| Crystal | Space group | Case | Method | Remark | Result |
|---|---|---|---|---|---|
| pristine hexagonal La2O3(0001) | - | Si atom (in Cl4Si2; bonded to 2 Cl and Si, and to O of the surface; one of 2 alike) of reacted Si2Cl6 (split into Cl4Si2 (on La and O) and 2 × Cl (on La)), coverage 0.83 per nm² | r2SCAN ΔSCF on r2SCAN+rVV10 geometries | not checked against measurements; other products may be lower | ΔBE_initial-state(Si 2p3/2) vs. Si bonded to 3 Cl and Si in Si2Cl6(g) -1.54 eV |
| H abstraction from SiH(CH3)3* forming Si(CH3)3* and H* on Ir(111) functionalized with 3.1 acac per nm² | - | 1.61 nm² cell, acac: acetylacetonate | r2SCAN+rVV10//rev-vdW-DF2 | the same calculation in rev-vdW-DF2 missed its lab check on clean surfaces' barriers; the layer has a lower arrangement that the search missed; the barrier may be too high, as the path starts above the reactants' lowest state; the layer rearranges into a higher form than its reference, and a lower one may exist; the search may have missed a lower arrangement of the layer | barrier height from the adsorbed reactant to the transition state 0.76 eV; transition-state energy referenced to the vapor-phase reactant 0.37 eV |
| polar orthorhombic (Pca2_1) HfO2, Al on 6.25% of cation sites, Gd on 6.25% of cation sites, compensating O vacancies on 3.12% of O sites | - | stress-free, one quasi-random Hf28Al2Gd2O62 cell | DFT (r2SCAN) | not checked against measurements; the polar phase is strongly distorted; 4f levels left out | calculated band gap (counting any defect levels) 4.69 eV |
| gallium vacancy in the vicinity of the interface between a pseudomorphic Al0.25Ga0.75N layer and GaN(0001) | - | 4.2 Å into the Al0.25Ga0.75N from interface 1, the Ga face, (0001), of GaN against Al0.25Ga0.75N, at a site bonded to 4 N | TASK | one site in one model; a metastable level in HSE06; the defect moves or rebonds away from this site; not converged with the cell's size; the same calculation in HSE06 missed its lab check | energy of the +3/+2 transition level relative to the valence-band edge of GaN 0.53 eV |
| cubic SrTiO3 | Pm-3m | Ag on Ti's site | DD-RSH-CAM | - | d_NN(Ag–O) at q = -3 2.20 Å; Ag off-site displacement, q = -3 0.09 Å |
| hydroxylated (111)-oriented slab of bixbyite In2O3 with 3.4 bridged OH groups per nm² | - | surface In atom (bonded to 5 O, and to O of the adsorbate; 1.4 Å below the adsorbate-free surface's top heavy atom; one of 2 alike) beside the adsorbed product of the step OH* + AcOH → OAc* + H2O, coverage 0.56 per nm² | HSE06 ΔSCF on r2SCAN+rVV10 geometries | the product may have lower forms | ΔE_B(In 3d5/2) relative to the substrate line 0.12 eV |
| antipolar orthorhombic (Pbca) ZrO2 with Ti on 12.5% of the cation sites | - | clamped to the polar phase's (111) plane at 0% biaxial strain, in its own lowest orientation, one quasi-random Zr28Ti4O64 cell | r2SCAN+rVV10 | - | effective coordination number of Ti 6.4; average bond length l_av of Ti 2.045 Å; effective coordination number of Zr 6.8; average bond length l_av of Zr 2.147 Å; effective coordination number of O 3.4; average bond length l_av of O 2.129 Å |
| the reaction Rh(CH2CHCH2)(CO)2* → Rh(CO)2* + CH2CHCH2* on Al/Rh-terminated RhAl(110) precovered with 15.8 Rh per nm² | - | 1.01 nm² cell | r2SCAN+rVV10//rev-vdW-DF2 | the same calculation in rev-vdW-DF2 missed its lab check on clean surfaces' barriers; the saddle is mainly another motion than the bond's breaking; it binds differently on the clean surface | E_TS(covered) − E_TS(clean), both relative to the gas phase -0.05 eV |
| SiO2 on Si(001) | - | Si atom (bonded to 1 C at 1.86 Å and 3 Si at 2.33 to 2.40 Å; bonded to the added C; 0.7 Å into the Si from the interface) at a Si dangling bond (backed by three Si, a model of the Pb1 centre) with added CH3 (charge 0; 0.5 Å into the amorphous SiO2 from the interface) in a stack | r2SCAN ΔSCF on HSE06 geometries | atoms' shifts narrowly missed their lab check; one small model of the interface; the frozen core made Si's shifts 12% too large in test molecules | Si 2p binding energy minus its mean over interior atoms of the silicon without the defect 0.08 eV |
| 2×2 Al adatom structure of clean AlN(000-1) | - | reaction Al(CH3)3(g) → Al(CH3)2* + CH3* (dissociative adsorption; Al(CH3)2 goes to the N rest atom and CH3 to the Al adatom) at an adatom and the nearest rest atom (bare Al and bare N), 1.00 nm² cell | HSE06-D3(BJ)//r2SCAN+rVV10 | not checked against measurements; other bonds change too | energy of reaction, from isolated reactants to product -5.95 eV |
| polar orthorhombic (Pca21) HfO2 with Se on 3.12% of the anion sites | - | stress-free, Hf32O62Se2 cell | hybrid DFT (HSE06) | not checked against measurements | calculated band gap (counting any defect levels) 3.57 eV |
| monoclinic Ga2O3 | - | Be_Ga–Cl_O, in its lowest form at each charge | DD-r2SCAN | the spin is unsure; not checked against measurements | lowest principal value of the elastic dipole tensor for q = +2, E_F = E_VBM (positive = expansive) -5.9 eV; elastic dipole tensor, middle principal component, q = +2, E_F at VBM, positive if the defect expands the lattice 4.7 eV; P_max(q = +2, E_F = E_VBM), largest eigenvalue of the elastic dipole tensor (positive = expansion) 17.0 eV |